Simulation summary

hydroxylated α-cristobalite SiO2(101) (single silanols, 4.9 OH/nm²), band of the Si-O stretch of OH bonded to Si (mixed with the bend of OH bonded to Si; motion of the slab's own bonds; 5 modes per cell) at the reacting site before the step O-H* + SiH2I2 → O-SiH2I* + HI, 1.6 nm² cell | rev-vdW-DF2 (remark: not checked against measurements) | IR intensity per cell from the dynamic dipole normal to the surface 320 km/mol